Simulation summary

Calculations on a Bi atom occupying an Al lattice site in rhombohedral perovskite LaAlO3 (lowest formation energy configuration for each q) with HSE06 (remark: rough, as the host's stress is far from linear; it may have changed its form; not checked against measurements) yield an E_form(ε_biax = -2%) − E_form(ε_biax = 0), (001) plane, q = +2, E_F = E_V of 803 meV.